First-principles data

## monoclinic Sr2Sc3InO8 (Cm), +1.5% equibiaxial strain in (100)
HSE06 results
theoretical VBM–CBM gap: 4.77 eV

## monoclinic Ba2LuZrO6 (C2/m)
AM05+U results
theoretical VBM–CBM gap: 0.00 eV

## hexagonal Mo2VC (P63/mmc), in the Ti2VC lattice
PBEsol results
theoretical VBM–CBM gap: 0.00 eV

## monoclinic CsRbK2Cd4As4 (C2/m), +2.4% uniaxial strain parallel to [001]
r²SCAN results
remark: doubtful: the gap is so narrow that the bands may be crossed or inverted
theoretical VBM–CBM gap: 0.05 eV

## rhombohedral CdPbF6 (R-3), -1.5% equibiaxial strain in (0001)
HSE06 results
remark: doubtful: it relaxed to a cell whose proportions differ from the given one's by over 8%
theoretical VBM–CBM gap: 4.31 eV

## rhombohedral CaSc2SnO6 (R3)
r2SCAN0+SOC results
theoretical VBM–CBM gap: 6.41 eV

## cubic HfFe2Sn (Fm-3m)
PBEsol+DMFT results
theoretical VBM–CBM gap: 0.00 eV

## hexagonal NaBC (P63/mmc), +3% equibiaxial strain in (0001)
HSE06 results
theoretical VBM–CBM gap: 1.92 eV

## rhombohedral KNaBa2Br6 (R3), +1.5% equibiaxial strain in (0001)
HISS results
theoretical VBM–CBM gap: 6.08 eV

## CaSn2Sb (P4/mmm), -4.5% biaxial strain in the (001) plane, other dimensions held
r2SCAN+D3(BJ) results
theoretical VBM–CBM gap: 0.00 eV

## orthorhombic Ni5Al3 (Cmmm), +2% equibiaxial strain in (100)
r2SCAN+rVV10 results
theoretical VBM–CBM gap: 0.00 eV

## orthorhombic K3F2Br (Immm), +4.5% uniaxial strain parallel to [100]
r²SCAN results
theoretical VBM–CBM gap: 5.29 eV

## orthorhombic SrSnO3 (Cmcm)
LDA results
theoretical VBM–CBM gap: 2.69 eV
measured: SrSnO3 (Pnma): optical gap 3.88 eV (298 K, direct allowed transition, undoped, UV-visible absorption)

## hexagonal Mg3La3Zn2Al (P-62m)
HSEsol results
theoretical VBM–CBM gap: 0.00 eV

## trigonal MgCd3Hg2S6 (P3m1), +0.8% uniaxial strain parallel to [11-20]
r²SCAN results
theoretical VBM–CBM gap: 0.78 eV

## tetragonal CuAl3P2S2 (P-4m2)
r2SCAN+D3(BJ)-ATM results
theoretical VBM–CBM gap: 1.47 eV

## HgZnO2 (I-42d), on the lattice of CdZnO2
r²SCAN results
theoretical VBM–CBM gap: 0.00 eV

## trigonal Zn4SSe2Te (P3m1)
HSE06 results
theoretical VBM–CBM gap: 1.38 eV

## CaNiZn (Imma), on the lattice of CaNiAu
HSE06 results
theoretical VBM–CBM gap: 0.00 eV

## orthorhombic AlBNP (Pmc21)
PBE0 results
theoretical VBM–CBM gap: 2.34 eV

## rhombohedral Ti2Ge3C5 (R3m)
DD-RSH-CAM results
theoretical VBM–CBM gap: 1.49 eV

## Mo2RhNi (P4/mmm)
LDA results
theoretical VBM–CBM gap: 0.00 eV

## Sr2HfS4 (Pbam), -1% uniaxial strain along [010]
QSGW results
theoretical VBM–CBM gap: 3.01 eV

## monoclinic Ga3PAsSb (Cm), in the In3PAsSb lattice
PBEsol results
theoretical VBM–CBM gap: 0.00 eV

## Pb3Hf2SnO9 (P3m1), on the lattice of Pb3Hf2TiO9
MS0 results
theoretical VBM–CBM gap: 3.33 eV

## tetragonal RbMgTlF4 (I4mm), -1.2% equibiaxial strain in (001)
HSE06 results
theoretical VBM–CBM gap: 5.26 eV

## orthorhombic BaMg2Ge2 (Fmmm)
BEEF-vdW results
theoretical VBM–CBM gap: 0.00 eV

## rhombohedral Sr2LiO2Br (R-3m)
r²SCAN results
theoretical VBM–CBM gap: 3.46 eV

## tetragonal Y3PdCu2 (P4/mmm)
optB88-vdW results
theoretical VBM–CBM gap: 0.00 eV

## orthorhombic AgGaTeS (I212121)
HSE06 results
theoretical VBM–CBM gap: 1.55 eV

## CaIrSn (P4/nmm), +3% biaxial strain in the (001) plane
HSE06 results
theoretical VBM–CBM gap: 0.00 eV

## hexagonal Mo4GaC2As (P-6m2)
HSE06 results
theoretical VBM–CBM gap: 0.00 eV